Calculated properties

[HSE06 on r2SCAN+rVV10 geometries] wurtzite GaN with Li on 12.5% of the cation sites and Hf on 25% of the cation sites, stress-free, one quasi-random Ga30Hf12Li6N48 cell, uniform polarization reversal through the layered hexagonal structure (remark: not checked against measurements): transition-state energy for polarization switching, relative to the initial polar state = 148.1 meV per formula unit
[r2SCAN+rVV10] wurtzite Al0.67Sc0.33N with P on 4.17% of the anion sites, stress-free, one quasi-random Al32Sc16P2N46 cell, uniform polarization reversal through the layered hexagonal structure (remark: not checked against measurements): transition-state energy for polarization switching, relative to the initial polar state = 152.3 meV per formula unit, energy of the polarization-reversed state with respect to the starting state, for a fixed dopant arrangement = 2.8 meV per formula unit, switched charge density along c divided by two (Ps) = 109.2 μC/cm2
[PBEsol] Y-doped polar orthorhombic Hf₀.₂₅Zr₀.₇₅O₂ (Pca2₁) with Y on 6.25% of cation sites and charge-compensating vacancies on 1.56% of O sites, σ = 0, Zr₂₃Hf₇Y₂O₆₃ SQS (one configuration), homogeneous P reversal through Pbcm, O anions traversing the metal planes (remark: not checked against measurements): transition-state energy for polarization switching, relative to the initial polar state = 141.5 meV per formula unit, energy of the polarization-reversed state with respect to the starting state, for a fixed dopant arrangement = 2.6 meV per formula unit, switched charge density along c divided by two (Ps) = 66.2 μC/cm2
[PBEsol] wurtzite GaN doped with 33.3% Gd on the cation sites, (0001) epitaxial film, biaxial strain of +1%, alloy modelled by one Ga₃₂Gd₁₆N₄₈ SQS, spatially uniform P reversal passing through hexagonal BN-like layers (remark: not checked against measurements): transition-state energy for polarization switching, relative to the initial polar state = 293.8 meV per formula unit, energy of the polarization-reversed state with respect to the starting state, for a fixed dopant arrangement = 0.3 meV per formula unit
[HSE06 on r2SCAN+rVV10 geometries] Sr-doped polar orthorhombic Hf₀.₅Zr₀.₅O₂ (Pca2₁) with Sr on 3.12% of cation sites and charge-compensating vacancies on 1.56% of O sites, uniform switching with polar-spacer interchange, (001) film, ε_biax = +1%, one quasirandom Zr₁₆Hf₁₅SrO₆₃ cell (remark: not checked against measurements; may be too low, as this method's own top may lie elsewhere): transition-state energy for polarization switching, relative to the initial polar state = 18.7 meV per formula unit
[r2SCAN+rVV10] wurtzite ZnO with Be on 8.33% of the cation sites, (0001) film at -1% biaxial strain, one quasi-random Zn44Be4O48 cell, lowest unconstrained path found for polarization reversal in 48 formula units (remark: not checked against measurements): transition-state energy for polarization switching, relative to the initial polar state = 67.7 meV per formula unit
[r2SCAN] wurtzite GaN doped with 8.33% In on the cation sites, (0001) epitaxial film, 0% biaxial strain, alloy modeled by one Ga₄₄In₄N₄₈ SQS, polarization reversal of 48 formula units along the lowest path found without constraints (remark: not checked against measurements): transition-state energy for polarization switching, relative to the initial polar state = 112.9 meV per formula unit
[r2SCAN] polar orthorhombic (Pca21) ZrO2 with Sn on 6.25% of the cation sites, (001) film at -2% biaxial strain, one quasi-random Zr30Sn2O64 cell, lowest unconstrained path found for polarization reversal in 32 formula units (remark: not checked against measurements; the path passes a structure below both polar states): transition-state energy for polarization switching, relative to the initial polar state = 27.7 meV per formula unit
[r2SCAN] Eu-doped polar orthorhombic Hf₀.₅Zr₀.₅O₂ (Pca2₁) with Eu on 6.25% of cation sites and charge-compensating vacancies on 1.56% of O sites, fully relaxed, one Hf₁₅Zr₁₅Eu₂O₆₃ SQS, uniform switching through the tetragonal P4_2/nmc structure (remark: not checked against measurements; the tetragonal structure is distorted): transition-state energy for polarization switching, relative to the initial polar state = 51.1 meV per formula unit, energy of the polarization-reversed state with respect to the starting state, for a fixed dopant arrangement = 23.7 meV per formula unit, switched charge density along c divided by two (Ps) = 46.8 μC/cm2
[HSE06 on r2SCAN+rVV10 geometries] Er-doped polar orthorhombic HfO₂ (Pca2₁) with Er on 6.25% of cation sites and charge-compensating vacancies on 1.56% of O sites, (001) epitaxial film, -2% biaxial strain, alloy modeled by one Hf₃₀Er₂O₆₃ SQS, polarization reversal of 32 formula units along the lowest path found without constraints (remark: not checked against measurements; the path passes a structure below both polar states): transition-state energy for polarization switching, relative to the initial polar state = 31.1 meV per formula unit
[LDA] polar o-Hf₀.₅Zr₀.₅O₂ co-doped on the cation sublattice with Sc (9.38%) and V (9.38%), σ = 0, Hf₁₃Zr₁₃Sc₃V₃O₆₄ SQS (one configuration), homogeneous P reversal through Pbcm, O anions traversing the metal planes (remark: not checked against measurements): transition-state energy for polarization switching, relative to the initial polar state = 102.2 meV per formula unit, energy of the polarization-reversed state with respect to the starting state, for a fixed dopant arrangement = 3.8 meV per formula unit, switched charge density along c divided by two (Ps) = 71.8 μC/cm2
[r2SCAN+rVV10] wurtzite AlN with Mg on 25% of the cation sites and Zr on 25% of the cation sites, with the dopants confined to every second basal plane, stress-free, Al24Mg12Zr12N48 cell, lowest unconstrained path found for polarization reversal in 48 formula units (remark: not checked against measurements): transition-state energy for polarization switching, relative to the initial polar state = 43.6 meV per formula unit
[LDA] polar orthorhombic (Pca21) ZrO2 with Al on 6.25% of the cation sites and Ta on 6.25% of the cation sites, (001) film at -2% biaxial strain, one quasi-random Zr28Al2Ta2O64 cell, uniform polarization reversal through the tetragonal structure (remark: not checked against measurements): transition-state energy for polarization switching, relative to the initial polar state = 35.2 meV per formula unit, energy of the polarization-reversed state with respect to the starting state, for a fixed dopant arrangement = 2.3 meV per formula unit, switched charge density along c divided by two (Ps) = 58.2 μC/cm2
[HSE06 on r2SCAN+rVV10 geometries] wurtzite ZnO doped with 8.33% Cd on the cation sites, (0001) epitaxial film, -3% biaxial strain, alloy modeled by one Zn₄₄Cd₄O₄₈ SQS, polarization reversal of 48 formula units along the lowest path found without constraints (remark: not checked against measurements): transition-state energy for polarization switching, relative to the initial polar state = 61.0 meV per formula unit
[r2SCAN] polar o-HfO₂ co-doped on the cation sublattice with Ba (3.12%) and Nb (6.25%), σ = 0, Hf₂₉Nb₂BaO₆₄ SQS (one configuration), homogeneous P reversal through Pbcm, O anions traversing the metal planes (remark: not checked against measurements): transition-state energy for polarization switching, relative to the initial polar state = 154.3 meV per formula unit, energy of the polarization-reversed state with respect to the starting state, for a fixed dopant arrangement = -1.9 meV per formula unit, switched charge density along c divided by two (Ps) = 69.0 μC/cm2
[HSE06 on r2SCAN+rVV10 geometries] Eu-doped polar orthorhombic HfO₂ (Pca2₁) with Eu on 12.5% of cation sites and charge-compensating vacancies on 3.12% of O sites, zero stress, single Hf₂₈Eu₄O₆₂ SQS, lowest-energy unconstrained switching path found, 32 f.u. reversed (remark: not checked against measurements): transition-state energy for polarization switching, relative to the initial polar state = 43.2 meV per formula unit
[PBEsol] Gd-doped polar orthorhombic HfO₂ (Pca2₁) with Gd on 6.25% of cation sites and charge-compensating vacancies on 1.56% of O sites, (111) film with εxx = εyy = -2% in the film plane, one Hf₃₀Gd₂O₆₃ SQS supercell, all polar units switched together via the tetragonal phase (remark: not checked against measurements): transition-state energy for polarization switching, relative to the initial polar state = 55.1 meV per formula unit, energy of the polarization-reversed state with respect to the starting state, for a fixed dopant arrangement = 25.2 meV per formula unit, switched charge density along c divided by two (Ps) = 52.2 μC/cm2
[PBEsol] polar o-ZrO₂ co-doped on the cation sublattice with Sr (3.12%) and Ta (6.25%), σ = 0, Zr₂₉Ta₂SrO₆₄ SQS (one configuration), homogeneous P reversal through Pbcm, O anions traversing the metal planes (remark: not checked against measurements): transition-state energy for polarization switching, relative to the initial polar state = 128.4 meV per formula unit, energy of the polarization-reversed state with respect to the starting state, for a fixed dopant arrangement = 0.2 meV per formula unit, switched charge density along c divided by two (Ps) = 66.2 μC/cm2
[r2SCAN+rVV10] (Li, Hf)-codoped w-AlN with Li on 12.5% and Hf on 25% of cation sites, zero stress, single Al₃₀Hf₁₂Li₆N₄₈ SQS, lowest-energy unconstrained switching path found, 48 f.u. reversed (remark: not checked against measurements): transition-state energy for polarization switching, relative to the initial polar state = 35.2 meV per formula unit
[PBEsol] wurtzite ZnO with Ti on 4.17% of the cation sites and compensating vacancies on 4.17% of the cation sites, stress-free, one quasi-random Zn44Ti2O48 cell, lowest unconstrained path found for polarization reversal in 48 formula units (remark: not checked against measurements): transition-state energy for polarization switching, relative to the initial polar state = 39.4 meV per formula unit
[r2SCAN] Sc-doped polar orthorhombic Hf₀.₇₅Zr₀.₂₅O₂ (Pca2₁) with Sc on 12.5% of cation sites and charge-compensating vacancies on 3.12% of O sites, σ = 0, Hf₂₁Zr₇Sc₄O₆₂ SQS (one configuration), homogeneous P reversal through Pbcm, O anions traversing the metal planes (remark: not checked against measurements): transition-state energy for polarization switching, relative to the initial polar state = 192.8 meV per formula unit, energy of the polarization-reversed state with respect to the starting state, for a fixed dopant arrangement = 14.2 meV per formula unit, switched charge density along c divided by two (Ps) = 73.1 μC/cm2
[r2SCAN+rVV10] Si-alloyed polar Pca2₁ Hf₀.₇₅Zr₀.₂₅O₂ with Si on 3.12% of cation sites, at zero stress, one Hf₂₃Zr₈SiO₆₄ SQS realization, spatially uniform switching, roles of polar and spacer layers exchanged (remark: not checked against measurements; another path to the same state is lower): transition-state energy for polarization switching, relative to the initial polar state = 66.3 meV per formula unit
[LDA] polar o-Hf₀.₅Zr₀.₅O₂ co-doped on the cation sublattice with Y (6.25%) and W (3.12%), σ = 0, Zr₁₅Hf₁₄Y₂WO₆₄ SQS (one configuration), homogeneous P reversal through Pbcm, O anions traversing the metal planes (remark: not checked against measurements): transition-state energy for polarization switching, relative to the initial polar state = 146.5 meV per formula unit, energy of the polarization-reversed state with respect to the starting state, for a fixed dopant arrangement = 1.2 meV per formula unit, switched charge density along c divided by two (Ps) = 67.0 μC/cm2
[LDA] Ti-alloyed polar Pca2₁ Hf₀.₇₅Zr₀.₂₅O₂ with Ti on 3.12% of cation sites, at zero stress, one Hf₂₃Zr₈TiO₆₄ SQS realization, spatially uniform switching, roles of polar and spacer layers exchanged (remark: not checked against measurements; another path to the same state is lower): transition-state energy for polarization switching, relative to the initial polar state = 129.0 meV per formula unit
[r2SCAN] polar orthorhombic (Pca21) HfO2 with Mg on 6.25% of the cation sites and W on 6.25% of the cation sites, stress-free, one quasi-random Hf28Mg2W2O64 cell, uniform polarization reversal with oxygen crossing the cation planes, through Pbcm (remark: not checked against measurements): transition-state energy for polarization switching, relative to the initial polar state = 161.9 meV per formula unit, energy of the polarization-reversed state with respect to the starting state, for a fixed dopant arrangement = 2.6 meV per formula unit, switched charge density along c divided by two (Ps) = 71.1 μC/cm2
[HSE06 on r2SCAN+rVV10 geometries] Ca-doped polar orthorhombic Hf₀.₅Zr₀.₅O₂ (Pca2₁) with Ca on 6.25% of cation sites and charge-compensating vacancies on 3.12% of O sites, (001) epitaxial film, 0% biaxial strain, alloy modeled by one Hf₁₅Zr₁₅Ca₂O₆₂ SQS, polarization reversal of 32 formula units along the lowest path found without constraints (remark: not checked against measurements; the path passes a structure below both polar states): transition-state energy for polarization switching, relative to the initial polar state = 32.1 meV per formula unit
[r2SCAN+rVV10] La,F-codoped polar orthorhombic ZrO₂ (Pca2₁) with La on 6.25% of cation sites and F on 3.12% of anion sites, fully relaxed, one Zr₃₀La₂O₆₂F₂ SQS, uniform switching through the tetragonal P4_2/nmc structure (remark: not checked against measurements): transition-state energy for polarization switching, relative to the initial polar state = 37.9 meV per formula unit, energy of the polarization-reversed state with respect to the starting state, for a fixed dopant arrangement = 13.4 meV per formula unit, switched charge density along c divided by two (Ps) = 47.6 μC/cm2
[HSE06 on r2SCAN+rVV10 geometries] polar o-Hf₀.₅Zr₀.₅O₂ co-doped on the cation sublattice with Mg (3.12%) and W (3.12%), at zero stress, one Hf₁₅Zr₁₅MgWO₆₄ SQS realization, spatially uniform switching, roles of polar and spacer layers exchanged (remark: not checked against measurements; may be too low, as this method's own top may lie elsewhere; another path to the same state is lower): transition-state energy for polarization switching, relative to the initial polar state = 29.8 meV per formula unit
[r2SCAN] Ce-alloyed polar Pca2₁ ZrO₂ with Ce on 6.25% of cation sites, uniform cation-plane-crossing switching path through Pbcm (oxygen crosses), (111) film, ε_biax = +1%, one quasirandom Zr₃₀Ce₂O₆₄ cell (remark: not checked against measurements): transition-state energy for polarization switching, relative to the initial polar state = 150.9 meV per formula unit, energy of the polarization-reversed state with respect to the starting state, for a fixed dopant arrangement = -2.8 meV per formula unit, switched charge density along c divided by two (Ps) = 71.5 μC/cm2
[r2SCAN] polar orthorhombic (Pca21) Hf0.5Zr0.5O2 with Sr on 6.25% of the cation sites and compensating vacancies on 3.12% of the O sites, (111) film at -2% biaxial strain, one quasi-random Hf15Zr15Sr2O62 cell, uniform polarization reversal with the polar and spacer layers swapping roles (remark: not checked against measurements): transition-state energy for polarization switching, relative to the initial polar state = 67.6 meV per formula unit, energy of the polarization-reversed state with respect to the starting state, for a fixed dopant arrangement = 65.3 meV per formula unit, switched charge density along c divided by two (Ps) = 44.7 μC/cm2
[PBEsol] w-AlN with 2.08% As on the anion sublattice, zero stress, Al₄₈N₄₇As supercell, lowest-energy unconstrained polarization switching path found for 48 formula units (remark: not checked against measurements): transition-state energy for polarization switching, relative to the initial polar state = 86.6 meV per formula unit
[r2SCAN] wurtzite ZnO with Sn on 4.17% of the cation sites and compensating vacancies on 4.17% of the cation sites, stress-free, one quasi-random Zn44Sn2O48 cell, uniform polarization reversal through the layered hexagonal structure (remark: not checked against measurements): transition-state energy for polarization switching, relative to the initial polar state = 67.0 meV per formula unit, energy of the polarization-reversed state with respect to the starting state, for a fixed dopant arrangement = 2.6 meV per formula unit, switched charge density along c divided by two (Ps) = 73.7 μC/cm2